{"compound": "beta-Si3N4", "system": "manganese-for-silicon substitution (Mn_Si), charge -1, spin 2, about Cs symmetry, nucleus: N with 2 Si at 1.69 to 1.70 Å and 1 Mn at 1.85 Å, 1.85 Å from the atom with the most spin", "method": "r2SCAN on HSE06 geometries", "remark": "in a test radical the isotropic part was over 25% off the all-electron value", "¹⁴N isotropic hyperfine coupling constant [MHz]": -3.23, "axial part b of the ¹⁴N hyperfine interaction (A∥ = a_iso + 2b) [MHz]": -1.00}